With r2SCAN, we obtain for orthorhombic SrSc3O5 (Cmcm) a bulk modulus of 159 GPa.
Calculations on rhombohedral Li6PbCd2O6 (R-3) with r2SCAN yield a bulk modulus of 100 GPa.
With r²SCAN+U, we obtain for K2VO(P2O7) (P4bm) a bulk modulus of 56 GPa.
Calculations on Ni4Sn3Sb (Pmm2) with r²SCAN+rVV10 yield a bulk modulus of 133 GPa.
With r2SCAN, we obtain for AlTiNbO6 (Cmmm) a bulk modulus of 233 GPa.
Calculations on cubic Co10GaB3 (Fm-3m) with r2SCAN yield a bulk modulus of 228 GPa.
With r2SCAN, we obtain for monoclinic TlBa2W2ReO12 (C2/c) a bulk modulus of 46 GPa.
With r²SCAN+rVV10, we obtain for tetragonal In2Se2S (I4_1/amd) a bulk modulus of 50 GPa.